Simulation summary

r²SCAN molecular dynamics predicts that one impact of a neutral 4 eV Xe atom on clean Pt(111) surface (incidence angle 45° from the surface normal, impact parameters 1.17 and 1.94 Å to two top-layer Pt atoms, slab at 0 K, depth measured from the topmost host atom, positive inward) (remark: one trajectory, not a mean) has a kinetic energy of the slab (at 1.3 fs) of 0.00 eV, a kinetic energy of the slab (at 27.2 fs) of 0.00 eV, a kinetic energy of the slab (at 53.6 fs) of 0.00 eV, a kinetic energy of the slab (at 80.2 fs) of 0.00 eV, a kinetic energy of the slab (at 107.7 fs) of 0.02 eV and a kinetic energy of the slab (at 137.3 fs) of 0.21 eV.